{"compound": "melt-quenched amorphous InGaZnO4 (quench rate 3 K/ps)", "system": "Zn atom (bonded to 4 O; 3.24 Å from the defect) at an O vacancy holding one H (charge -1; as H on metal; the missing O was bonded to 2 In and 1 Ga; nearest metals Ga at 1.5 Å, In at 1.8 Å, In at 2.3 Å, Zn at 3.1 Å and Zn at 3.2 Å)", "method": "LAK on r²SCAN geometries", "remark": "such values missed their lab check; a learned potential made the glass; it may ionize in a larger cell; metals trap two of the electrons, and in HSE06 such forms are almost never as stable as charge +1", "zinc-67 quadrupolar coupling C_Q [MHz]": -19.5}
{"compound": "low quartz (SiO2)", "system": "Pd_{Si}, spin-polarized, total moment 2 μB at charge state 0 and 1 μB at charge state -1, not the lowest-energy structure but a metastable one at charge state -1", "method": "DFT (r2SCAN)", "remark": "the spin is unsure; a lower state was found; such barriers missed their lab check, and real ones can be far lower", "electron capture barrier from Marcus theory (initial charge state 0) [eV]": 2.42, "Marcus hole-capture barrier, q = -1 [eV]": 0.43}
{"compound": "reaction Ru(EtCp)(dmpd)* + O* → Ru(EtCp)* + CH3C(CH2)CHC(CH2)(CH3)O* on Ru(10-15)", "system": "dmpd: 2,4-dimethylpentadienyl", "method": "r²SCAN+rVV10//rev-vdW-DF2", "remark": "this method puts whole depositions too far uphill", "reaction energy for separately adsorbed reactants and products [eV]": -0.75}
{"compound": "the first intermediate in the aqueous cleavage of the Si-O bond of Si(OSiH3)3-OSiH3 (a cluster model of SiO2) by HF with H3O⁺", "system": "3 further explicit waters, etchant at 1 mol/L, its parts already together, associative path; at this point: adduct", "method": "B3LYP-D4/C-PCM", "Si(central)–O(leaving) bond length [Å]": 1.774, "Si-F bond length (entering group) [Å]": 1.750, "angle subtended at the central atom by the added group and the leaving group [°]": 179}
{"compound": "decomposition of chemisorbed or physisorbed CH3CHC to surface-bound CH3CC and H on Al/Co-terminated CoAl(110)", "method": "rev-vdW-DF2", "remark": "this method missed its lab check", "barrier height from the adsorbed reactant to the transition state [eV]": 0.75}
{"compound": "CHC* dissociation to C2* and H* on the Mo/N termination of β-Mo2N(001)", "method": "r²SCAN+rVV10//rev-vdW-DF2", "remark": "not checked against measurements", "reaction energy for separately adsorbed reactants and products [eV]": 0.04}
{"compound": "diamond cubic Si", "space_group": "Fd-3m, cubic", "system": "C_{i}-O_{i} associate, charge state 0, Cs symmetry", "method": "DFT (r2SCAN)", "average distance between the defect C and its 3 neighbouring Si atoms in a supercell of 64 lattice sites sampled at a single k-point [Å]": 1.771, "average distance between the defect O and its 2 neighbouring Si atoms in a supercell of 64 lattice sites sampled at a single k-point [Å]": 1.758, "net spin magnetic moment [μ_B]": 0}
{"compound": "formation of AsH3 and GaCl3(H2O) from HCl and GaCl2(AsH2)(H2O) in aqueous solution", "system": "in pure water, 1 M undissociated molecules, continuum solvation only", "method": "LC-ωPBE-D3(BJ)/SMD//B3LYP-D4", "remark": "checked against only a few measurements", "reaction free energy at 25 °C [kJ mol⁻¹]": -55.5}
{"compound": "rupture of the Ge–O linkage of Ge(OH)3-OH by the F⁻ anion with water as solvent", "system": "3 additional explicit water molecules, 1 M etchant, associative mechanism", "method": "ωB97M-V/C-PCM//B3LYP-D4", "remark": "this method missed its lab check", "ΔGRC relative to isolated reactants (T = 25 °C) [kJ mol⁻¹]": 5.3, "G(TS1) − G(separated reactants) for Ge–F formation at 25 °C [kJ mol⁻¹]": 15.2, "G(first intermediate, adduct) − G(separated reactants) at 25 °C [kJ mol⁻¹]": -4.6, "G(INT2, adduct) − G(separated reactants) at 25 °C [kJ mol⁻¹]": 54.2, "ΔG‡ for Ge-O cleavage with H transfer via TS3 measured from the separated reactants at 25 °C [kJ mol⁻¹]": 57.8, "product-complex free energy at 25 °C, referenced to the free reactants [kJ mol⁻¹]": -5.5}
{"compound": "the gas-phase reaction ZrI4 + H2S → ZrI3(SH) + HI", "method": "r²SCAN-D4//PBE0-D3(BJ)", "remark": "not checked against measurements", "reaction enthalpy at 298 K [kJ mol⁻¹]": 51.4}
{"compound": "reaction Ru(OH)* + H* → Ru* + H2O* on Ru/Si-terminated CsCl-type RuSi(110)", "method": "RPBE//rev-vdW-DF2", "remark": "the saddle is only one stage's, and another may be higher; DFT didn't follow the whole path", "activation energy Ea (reference: reactants adsorbed separately) [eV]": 1.10}
{"compound": "bulk GaAs (F-43m) in which 3.7% of the arsenic sites are occupied by oxygen (impurity density 8.1×10²⁰ cm⁻³)", "system": "periodically repeated neutral dopants, lattice constants fixed at the undoped r2SCAN values, no SOC", "method": "DFT (r2SCAN)", "remark": "not checked against measurements", "computed host bandgap before doping [eV]": 0.926}
{"compound": "HfSiO4", "space_group": "I41/amd", "system": "P on Si's site, charge 0, spin 1/2, about C2 symmetry, nucleus: O with 1 P at 1.68 Å and 2 Hf at 2.12 to 2.17 Å, 1.68 Å from the atom with the most spin, mean of 2 alike", "method": "DD-PBE0 on HSE06 geometries", "remark": "this charge is never the stable one", "¹⁷O isotropic hyperfine coupling constant [MHz]": -150, "¹⁷O anisotropic hfi parameter (A∥ − a)/2 [MHz]": -27.7, "¹⁷O quadrupole coupling constant [MHz]": -4.20, "spin density integrated over the atom's Voronoi cell [electrons]": 0.173}
{"compound": "substitutional N on the S site in freestanding 1T-HfS2 monolayer", "method": "rev-vdW-DF2", "remark": "a shallow level, mostly set by the cell's size; depends on the cell's size; such values missed their lab check", "E(0/-) - E_VBM [eV]": 0.20, "E_CBM - E(0/-) [eV]": 1.02, "position of the 0/-1 defect transition level relative to E_vac [eV]": -6.32}
{"compound": "isolated system of one neutral selenium atom and one neutral zirconium atom", "system": "unrestricted formalism, lowest electronic state obtained", "method": "scalar-relativistic CCSD(T)", "remark": "unlike r2SCAN's", "2M_S at R = 1.4 Å": 2, "2M_S at R = 1.5 Å": 0.00, "2M_S at R = 1.6 Å": 0.00, "2M_S at R = 1.8 Å": 0.00, "2M_S at R = 2 Å": 0.00, "2M_S at R = 2.2 Å": 0.00}
{"compound": "elementary step CH3I* → CH3* + I* on the Si-terminated (011) surface of MnP-type RhSi (axes b < a < c)", "method": "harmonic transition-state theory on r²SCAN+rVV10//rev-vdW-DF2", "remark": "the same calculation in rev-vdW-DF2 missed its lab check on barriers", "log10(k1/s⁻¹), forward step, T = 200 °C": 6.3, "log10(k1/s⁻¹), forward step, T = 300 °C": 7.3, "log10(k1/s⁻¹), forward step, T = 400 °C": 8.0, "log10 of the site-normalized backward rate constant in s⁻¹ at unit coverages, 300 °C": -7.5, "log10 of the reactive sticking coefficient at 300 °C": -1.6}